Calculated properties

Q: What does r2SCAN+rVV10 give for wurtzite AlN with Zn on 4.17% of the cation sites and Zr on 4.17% of the cation sites (stress-free, one quasi-random Al44Zn2Zr2N48 cell, single domain) (remark: this method missed its lab check)?
A: The piezo coefficient d33 is 6.4 pm/V, the piezo coefficient d31 is -2.6 pm/V, the piezo coefficient d15 is -2.9 pm/V and the d33,f with in-plane substrate clamping, along c is 4.70 pm/V.

Task: estimate the PBEsol result for w-Al0.75Sc0.25N with Zn at 12.5% of the metal sites and charge-balancing vacancies at 4.17% of the N sites (zero stress, single Al30Sc12Zn6N46 SQS, monodomain state) (remark: the same calculation in r2SCAN+rVV10 missed its lab check).
Answer: piezo coefficient d33 25.7 pm/V, piezo coefficient d31 -8.8 pm/V, piezo coefficient d15 -2.9 pm/V and d33,f with in-plane substrate clamping, along c 14.63 pm/V